Simulation summary

TASK run on (101) zirconium germanate surface (I4_1/a, no. 88), 8.8 Å film finished: E_vac − E_VBM = 6.2 eV
PBEsol+D3(BJ) run on (100) In2AlAsSb2 surface (I-4m2, no. 119), 4.4 Å film finished: E_vac − E_VBM = 4.8 eV
r2SCAN run on Pb3Sn2STe4 (R3m), (11-20) surface, 6.7 Å film finished: E_vac − E_VBM = 4.6 eV
HISS run on Ga2SiS (I-42d), (110) surface, 9.8 Å film finished: E_vac − E_VBM = 5.8 eV
r2SCAN run on (001) VNbO4 surface (C2/m, no. 12), 18.7 Å film finished: E_vac − E_VBM = 4.3 eV
PBE0@PBE run on (001) Ba2HfO4 surface (I4/mmm, no. 139), 20.0 Å film finished: E_vac − E_VBM = 5.3 eV
HSE12s run on KNaGe2As2, slab cut parallel to the (11-20) plane, about 8 Å thick, with In for the outermost Na finished: E_vac − E_VBM = 3.5 eV
r2SCAN+D4 run on (110) ordered InSe0.5S0.5 surface (Pmn2_1, no. 31), 7.6 Å film finished: E_vac − E_VBM = 5.8 eV